First-principles data

formula; space group; system; method; substitutional energy [eV]
Na3InO2; No. 47; substitutional Cd impurity at the In site, 1 in 4; PET-MAD-S 1.6 (machine-learned potential); -0.01